Crystal & Space group & Functional & DMC correction to E$_{coh}$ [eV atom⁻¹] \\
\hline
AsSeI & C2 & diffusion Monte Carlo on cohesion (with LDA's fixed nodes, against r2SCAN+rVV10) & -0.20 \\
K2PtCl6-type rubidium hexachlorotellurate & - & diffusion Monte Carlo on cohesion (with LDA's fixed nodes, against r2SCAN+rVV10) & -0.14 \\
LiCaAs & Pnma & diffusion Monte Carlo on cohesion (with LDA's fixed nodes, against r2SCAN+rVV10) & -0.19 \\
zircon-type ScPO4 & I41/amd & diffusion Monte Carlo on cohesion (with LDA's fixed nodes, against r2SCAN) & -0.03 \\
LaBr2F & P63/mmc & diffusion Monte Carlo on cohesion (with LDA's fixed nodes, against r2SCAN+rVV10) & -0.16 \\
Be$_{3}$P$_{2}$ (beryllium phosphide) & P4$_{2}$/nmc & diffusion Monte Carlo on cohesion (with LDA's fixed nodes, against r2SCAN+rVV10) & -0.43 \\
C2H7N & P21/c & diffusion Monte Carlo on cohesion (with LDA's fixed nodes, against r2SCAN+rVV10) & 0.02 \\
YBeScO$_{4}$ & Pnma & diffusion Monte Carlo on cohesion (with LDA's fixed nodes, against r2SCAN) & 0.02 \\
ClF (chlorine monofluoride) & P2$_{1}$/c & diffusion Monte Carlo on cohesion (with LDA's fixed nodes, against r2SCAN+rVV10) & -0.28 \\
Ca$_{2}$Si (dicalcium silicide) & Fm$\bar{3}$m & diffusion Monte Carlo on cohesion (with LDA's fixed nodes, against r2SCAN+rVV10) & -0.37 \\
BaZrN$_{2}$ & P4/nmm & diffusion Monte Carlo on cohesion (with LDA's fixed nodes, against r2SCAN) & 0.07 \\
CsK$_{2}$P & Fm$\bar{3}$m & diffusion Monte Carlo on cohesion (with LDA's fixed nodes, against r2SCAN) & 0.03 \\